DFT results

Calculations on H_i migration in Ni2Si (dinickel silicide) [Pnma] (H at the maximum of the energy profile for [010] diffusion, with 2 Ni and 1 Si as neighbors) with r²SCAN yield a net Bader charge of hydrogen of -0.28 e and a Bader atomic volume of hydrogen of 3.0 Å^3. With B2GP-PLYP-D3(BJ)//ωB97X-D3(BJ), we obtain for neutral loss of H2O on electron ionization of gaseous ZnCl2(OH2) (products: ZnCl2⁺ + H2O + 2 e⁻) (remark: not checked against measurements) a thermochemical threshold Eth(0 K) of 12.23 eV.